HfNb5N6 (P-6m2) was studied in r2SCAN meta-GGA, where its density of states N(E) averaged over approximately E_F ± 0.4 eV equals 0.225 states/eV per atom. A substitutional Ga impurity at the Ge site (GaGe) (site 5 of 9) in SnGe9 (Cm) (site fraction 1/27) was studied in DFT-LDA (remark: doubtful), where its density of states N(E) averaged over approximately E_F ± 0.4 eV equals 0.116 states/eV per atom. Within GGA-PBEsol, a neutral vacant Al site (VAl) (next to 8 Al and 4 Ta) in Ta3Al5 (P4/mmm) (supercell of 32 atoms) is found to have a density of states N(E) averaged over approximately E_F ± 0.4 eV of 0.406 states/eV per atom. A substitutional B impurity at the N site (BN) (next to 3 W and 2 Zr) in ZrWN2 (P-6m2) (site fraction 1/16) was studied in GGA-PBEsol, where its density of states N(E) averaged over approximately E_F ± 0.4 eV equals 0.369 states/eV per atom. Within GGA-PBE, Fe3CoNi2 (P4/mmm) ((001) biaxial strain, ε_∥ = +1%) is found to have a density of states N(E) averaged over approximately E_F ± 0.4 eV of 0.964 states/eV per atom, a spin polarization near the Fermi level of -49.56 % and a max. atomic spin moment m_s of 2.689 μ_B. Nb3Te4 (P63/m) was studied in optB88-vdW, where its density of states N(E) averaged over approximately E_F ± 0.4 eV equals 0.436 states/eV per atom. Fe2CoNi (P4/mmm) was studied in GGA-PBEsol, where its density of states N(E) averaged over approximately E_F ± 0.4 eV equals 1.072 states/eV per atom, its spin polarization near the Fermi level equals -70.33 % and its max. atomic spin moment m_s equals 2.802 μ_B. Within DFT-LDA, a neutral Si interstitial (Si_i) in fluorite-type CoSi2 (supercell of 48 atoms) is found to have a density of states N(E) averaged over approximately E_F ± 0.4 eV of 0.260 states/eV per atom. Within GGA-PBEsol, BaHfSbBi (R3m) is found to have a density of states N(E) averaged over approximately E_F ± 0.4 eV of 0.289 states/eV per atom. Within r2SCAN meta-GGA, a substitutional Bi impurity at the As site (BiAs) in Cu2Sb-type Mn2As (site fraction 1/8) is found to have a density of states N(E) averaged over approximately E_F ± 0.4 eV of 0.568 states/eV per atom, a spin polarization near the Fermi level of -21.08 %, a net spin magnetisation per cell of 60.59 μ_B and a max. atomic spin moment m_s of 4.008 μ_B. Within r2SCAN meta-GGA, a substitutional Hf impurity at the Mo site (HfMo) (site 4 of 4) in TiTa3Mo4 (Cmm2) (25% Hf-doped) is found to have a density of states N(E) averaged over approximately E_F ± 0.4 eV of 1.013 states/eV per atom. A substitutional Ga impurity at the Ge site (GaGe) (site 2 of 5) in Ge5Si3C4 (Pm) (10% Ga-doped) was studied in GFN1-xTB (tight binding), where its density of states N(E) averaged over approximately E_F ± 0.4 eV equals 0.113 states/eV per atom. W substituting for Nb (next to 6 C) in Nb4C3N (P-6m2) (25% W) was studied in r2SCAN meta-GGA, where its density of states N(E) averaged over approximately E_F ± 0.4 eV equals 0.512 states/eV per atom. CsCl-type LiAg (Pm-3m) was studied in LAK (remark: doubtful), where its density of states N(E) averaged over approximately E_F ± 0.4 eV equals 0.263 states/eV per atom. A neutral N interstitial in B2 RuAl (Pm-3m) (32-atom cell) was studied in GGA-PBE (remark: doubtful), where its density of states N(E) averaged over approximately E_F ± 0.4 eV equals 0.674 states/eV per atom. Within revTPSS, a neutral Mo-on-W antisite defect (MoW) in TaWMoN3 (P3m1) (supercell of 24 atoms) is found to have a density of states N(E) averaged over approximately E_F ± 0.4 eV of 0.463 states/eV per atom. Within r2SCAN meta-GGA, a substitutional Mn impurity at the Co site (MnCo) (4-fold site) in FeCo2O4 (Imma) (25% Mn-doped) is found to have a density of states N(E) averaged over approximately E_F ± 0.4 eV of 0.242 states/eV per atom, a spin polarization near the Fermi level of -4.76 %, a net spin magnetisation per cell of 18 μ_B and a max. atomic spin moment m_s of 4.377 μ_B. Ti3NbCN3 (R3m) was studied in r2SCAN meta-GGA, where its density of states N(E) averaged over approximately E_F ± 0.4 eV equals 0.378 states/eV per atom. Within PBE+D3(BJ), Ga2AsBi (R3m) is found to have a density of states N(E) averaged over approximately E_F ± 0.4 eV of 0.114 states/eV per atom. Within r2SCAN+rVV10, a substitutional As impurity at the Sb site (AsSb) (next to 6 Cr) in Cr3NiSb4 (P-3m1) (25% As-doped) is found to have a density of states N(E) averaged over approximately E_F ± 0.4 eV of 0.475 states/eV per atom, a spin polarization near the Fermi level of 6.29 %, a net spin magnetisation per cell of 9.801 μ_B and a max. atomic spin moment m_s of 3.330 μ_B. MnPdNi6 (P4/mmm) was studied in GGA-PBEsol, where its density of states N(E) averaged over approximately E_F ± 0.4 eV equals 1.420 states/eV per atom, its spin polarization near the Fermi level equals -26.85 % and its max. atomic spin moment m_s equals 2.997 μ_B. Within GGA-PBEsol, a neutral vacant Na site (VNa) (next to 1 Bi, 10 Na and 3 Tl) in Na6TlBi (R-3m) (supercell of 32 atoms) is found to have a density of states N(E) averaged over approximately E_F ± 0.4 eV of 0.415 states/eV per atom. Neutral N in an interstitial position (N_i) in La2Pt3AuSi4 (C2) (supercell of 30 atoms) was studied in AM05, where its density of states N(E) averaged over approximately E_F ± 0.4 eV equals 0.390 states/eV per atom. Mg4AlInB12 (Immm) was studied in DFT-LDA, where its density of states N(E) averaged over approximately E_F ± 0.4 eV equals 0.166 states/eV per atom.